First-principles data

formula; symmetry; system; functional; remark; result
Au vacancy on Al-terminated fluorite AuAl2(111); -; ideal cut, lowest-energy termination; PBEsol + transition-state theory with r2SCAN vibrations; "the same calculation in r2SCAN missed its lab check on pure metals' adatoms; its lowest form is Al vacancy plus Al on Au's site; a lower path may exist; this ideal face wouldn't be stable in equilibrium"; "log10 of the defect's own diffusion coefficient in cm²/s at 300 °C -12.1; log10 of the surface mass-transport diffusivity δD in cm³/s at 100 °C (stoichiometric crystal) -39.2; log10 of the surface mass-transport diffusivity δD in cm³/s at 300 °C (stoichiometric crystal) -27.9; log10 of the surface mass-transport diffusivity δD in cm³/s at 400 °C (stoichiometric crystal) -24.7"
zinc-blende Si0.5Ge0.5; -; rhenium atom occupying a silicon lattice site, an ordered alloy, net spin 1 μB at charge 0 and 0 μB at charge -1; HISS; such values missed their lab check; "relaxation energy (charge 0, from the geometry of charge -1) 0.05 eV; Huang Rhys factor (charge 0, from the geometry of charge -1) 1.9; effective phonon energy (charge 0, along the 0/-1 configuration coordinate) 27 meV; relaxation energy (charge -1, from the geometry of charge 0) 0.05 eV; Huang Rhys factor (charge -1, from the geometry of charge 0) 1.9; effective phonon energy (charge -1, along the 0/-1 configuration coordinate) 28 meV"
an isolated pair of neutral Cd and Cs atoms; -; lowest electronic state found, relative to the separate atoms; scalar-relativistic r2SCAN; not checked against measurements; "interaction energy (2.4 Å apart) 2.631 eV; interaction energy (2.6 Å apart) 1.546 eV; interaction energy (2.8 Å apart) 0.934 eV; interaction energy (3 Å apart) 0.572 eV; interaction energy (3.25 Å apart) 0.209 eV; interaction energy (3.5 Å apart) 0.014 eV"
perovskite SrTiO3 supercell of 8 formula units with 2 Sr replaced by Gd and another 1 Sr removed; -; lowest arrangement found, stress-free, space group Pmm2, pseudocubic axes a ≤ b ≤ c; r2SCAN+rVV10; not checked against measurements; "lattice constant a 3.846 Å; lattice constant b 3.846 Å; lattice constant c 3.963 Å; volume per formula unit 58.62 Å³; mean bond angle at the anions that join octahedra 162.0 degrees"
metallic silver; Fm-3m; isolated [111] nanowire with a diameter of 0.98 nm, made, 31 atoms per repeat, 300 K, current along the wire; r2SCAN; not checked against measurements; "ballistic conductance (Fermi level shifted by -0.2 eV) 3.86 G₀; ballistic conductance (Fermi level shifted by -0.1 eV) 6.03 G₀; ballistic conductance (Fermi level shifted by +0.1 eV) 4.98 G₀; ballistic conductance (Fermi level shifted by +0.2 eV) 5.09 G₀"
MgAl2O4 spinel; Fd-3m; B on Al's site; r2SCAN with HSE06 band edges; "the host's gap may be too narrow; the carriers probably lie mostly on the host's atoms"; "transition level above valence band (0/-2) 6.88 eV; transition level below conduction band (0/-2) 0.30 eV"
cubic strontium titanium trioxide; -; nitrogen atom occupying an oxygen lattice site; r2SCAN; the spin is unsure; "unpaired electrons (charge +3) 2; unpaired electrons (charge +2) 1; unpaired electrons (charge -1) 0.0; local moment on the N atom (charge +3, in its PAW sphere) 0.85 μB; local moment on the N atom (charge +2, in its PAW sphere) 0.47 μB"
wurtzite ZnO containing 50 at.% magnesium relative to total cations; -; (0001) film at 0% biaxial strain, one quasi-random Zn24Mg24O48 cell; HSE06 on r2SCAN+rVV10 geometries; this method missed its lab check; theoretical band gap (counting any defect levels) 3.71 eV